DFT results

| formula | case | theory | remark | result |
|---|---|---|---|---|
| the gas-phase ligand exchange PtH(CH3)(cod) + SiH4 → PtH2(cod) + SiH3CH3 | cod: 1,5-cyclooctadiene | r2SCAN-D4//ωB97X-D3(BJ) | not checked against measurements | reaction enthalpy ΔH_r (298 K) -40.6 kJ/mol |
| the gas-phase protolysis Ru(MeCp)2 + HCl → Ru(MeCp)Cl + MeCpH | MeCpH: 1-methylcyclopentadiene | ωB97M-V//ωB97X-D3(BJ) | this method missed its lab check on transition metals' reaction enthalpies | reaction enthalpy ΔH_r (298 K) 193.5 kJ/mol; reaction free energy ΔG at 100 °C and 1 bar 165.9 kJ/mol; reaction free energy ΔG at 200 °C and 1 bar 159.1 kJ/mol; reaction free energy ΔG at 300 °C and 1 bar 152.5 kJ/mol; reaction free energy ΔG at 400 °C and 1 bar 146.1 kJ/mol |
| the gas-phase abstraction CrO2Cl2 + SiH3 → CrO2Cl + SiH3Cl | - | PW6B95-D3(BJ)//ωB97X-D3(BJ) | the same calculation in ωB97M-V missed its lab check on transition metals' reaction enthalpies | reaction enthalpy ΔH_r (298 K) -181.1 kJ/mol |
| gas-phase abstraction Rh(EtCp)(CO)2 + O → Rh(cyclo[C(CHCH3)CHCHCHCH])(CO)2 + OH | - | r2SCAN-D4//ωB97X-D3(BJ) | the same calculation in ωB97M-V missed its lab check on transition metals' reaction enthalpies | reaction enthalpy ΔH_r (298 K) -93.2 kJ/mol |
| the gas-phase protolysis MoHF5 + H2 → MoH2F4 + HF | - | PW6B95-D3(BJ)//ωB97X-D3(BJ) | the same calculation in ωB97M-V missed its lab check on transition metals' reaction enthalpies; a species has a lower, rearranged form | reaction enthalpy ΔH_r (298 K) 43.5 kJ/mol |
| reaction of B(CH3)(NH2)2 with NH3 to form B(NH2)3 and CH4 in the gas phase | - | ωB97M-V//ωB97X-D3(BJ) | - | reaction enthalpy ΔH_r (298 K) -72.8 kJ/mol; reaction free energy ΔG at 100 °C and 1 bar -73.8 kJ/mol; reaction free energy ΔG at 200 °C and 1 bar -73.9 kJ/mol; reaction free energy ΔG at 300 °C and 1 bar -74.0 kJ/mol; reaction free energy ΔG at 400 °C and 1 bar -74.0 kJ/mol |
| the gas-phase protolysis AlH(CH3)2 + PH3 → Al(CH3)2(PH2) + H2 | - | ωB97M-V//ωB97X-D3(BJ) | - | reaction enthalpy ΔH_r (298 K) -33.1 kJ/mol; reaction free energy ΔG at 100 °C and 1 bar -25.9 kJ/mol; reaction free energy ΔG at 200 °C and 1 bar -24.4 kJ/mol; reaction free energy ΔG at 300 °C and 1 bar -23.2 kJ/mol; reaction free energy ΔG at 400 °C and 1 bar -22.3 kJ/mol |
| gas-phase ligand-exchange reaction RuH3Cl + SiH4 → RuH4 + SiH3Cl | - | r2SCAN-D4//ωB97X-D3(BJ) | not checked against measurements; a species has a lower, rearranged form; a species is a high-lying singlet, not what would really form | reaction enthalpy ΔH_r (298 K) -18.4 kJ/mol |
| the gas-phase addition Nb((CH3)3CN)(N(CH3)2)3 + CH3OH → Nb((CH3)3CNH)(N(CH3)2)3(CH3O) | - | PW6B95-D3(BJ)//ωB97X-D3(BJ) | not checked against measurements | reaction enthalpy ΔH_r (298 K) -72.3 kJ/mol |
| reaction of Mo(NH2)2F4 with NH3 to form Mo(NH2)3F3 and HF in the gas phase | - | PW6B95-D3(BJ)//ωB97X-D3(BJ) | the same calculation in ωB97M-V missed its lab check on transition metals' reaction enthalpies | reaction enthalpy ΔH_r (298 K) 31.0 kJ/mol |
| reaction of SiH2IOH with H2O to form SiH2(OH)2 and HI in the gas phase | - | ωB97M-V//ωB97X-D3(BJ) | - | reaction enthalpy ΔH_r (298 K) -27.9 kJ/mol; reaction free energy ΔG at 100 °C and 1 bar -22.4 kJ/mol; reaction free energy ΔG at 200 °C and 1 bar -21.0 kJ/mol; reaction free energy ΔG at 300 °C and 1 bar -19.7 kJ/mol; reaction free energy ΔG at 400 °C and 1 bar -18.4 kJ/mol |
| vapor-phase conversion of IrCl(CO)3 into Ir(C2H5)ClI(CO)3 via CH3CH2I oxidative addition | - | ωB97M-V//ωB97X-D3(BJ) | this method missed its lab check on transition metals' reaction enthalpies | reaction enthalpy ΔH_r (298 K) -52.7 kJ/mol; reaction free energy ΔG at 100 °C and 1 bar 15.4 kJ/mol; reaction free energy ΔG at 200 °C and 1 bar 34.1 kJ/mol; reaction free energy ΔG at 300 °C and 1 bar 52.6 kJ/mol; reaction free energy ΔG at 400 °C and 1 bar 70.9 kJ/mol |